[DFT-PBEsol] ZrWO5 in I4mm, no. 107 (remark: doubtful): hole effective mass (harmonic mean over directions) = 1.552 m0
[GFN1-xTB (tight binding)] cubic BP, -1% uniaxial deformation along [111]: energy relative to the unstrained structure = 1.353 meV per atom, axial stress under uniaxial loading (tensile positive) = -3.666 GPa